| Formula | Symmetry | Case | Theory | Remark | Eb of interstitial Br to the vacancy (no ZPE, Eb > 0 for attraction) [eV] | Trapping energy of interstitial bromine at the vacancy (positive if trapping is favourable, including r2SCAN zero-point energy) [eV] |
|---|---|---|---|---|---|---|
| Ni₃Si | Pm3̄m | one Br atom captured by the Si monovacancy, Br coordinated by 12 Ni | r2SCAN+rVV10 on rescaled r2SCAN geometries | not checked against measurements; the small cell strains the interstitial, raising its energy | 6.88 | 6.89 |
| Ta₂N | P3̄1m | one Br atom captured by the N monovacancy, energetically preferred site on the nitrogen sublattice, bromine adjacent to 6 Ta and 3 N | RPBE on rescaled r2SCAN geometries | not checked against measurements; the lowest interstitial has a host atom off its site, which may take a high barrier to reach; in the undisturbed crystal it would dissolve less, bind to vacancies more strongly and perhaps move faster; the small cell strains the interstitial, raising its energy | 2.20 | 2.19 |